First-principles data

1. AuTiF6 (P-1, No. 2): r2SCAN+U+rVV10 bulk over shear modulus 2.62, longitudinal sound speed 2.92 km/s, transverse sound speed 1.47 km/s, mean sound speed 1.65 km/s, Debye temperature 205 K, minimum lattice thermal conductivity 0.57 W/(m K)
2. SrPtF6 (R-3, No. 148): r²SCAN bulk over shear modulus 2.24, longitudinal sound speed 2.28 km/s, transverse sound speed 1.21 km/s, mean sound speed 1.35 km/s, Debye temperature 160 K, minimum lattice thermal conductivity 0.42 W/(m K)
3. LaIrZn2 (Cmcm): r²SCAN (remark: metallic, and in good metals electrons carry most of the heat) bulk over shear modulus 3.59, longitudinal sound speed 3.32 km/s, transverse sound speed 1.50 km/s, mean sound speed 1.69 km/s, Debye temperature 186 K, minimum lattice thermal conductivity 0.48 W/(m K)
4. Mg6PtAg (R-3m, No. 166): r²SCAN (remark: metallic, and in good metals electrons carry most of the heat) bulk over shear modulus 2.35, longitudinal sound speed 4.53 km/s, transverse sound speed 2.36 km/s, mean sound speed 2.64 km/s, Debye temperature 298 K, minimum lattice thermal conductivity 0.74 W/(m K)